Calculated properties

We ran DFT (r2SCAN) on AsGaPTl (#160) (on the lattice of InGaPAs) and found that its DOS within ~0.2 eV of E_F is 0.022 states/eV per atom.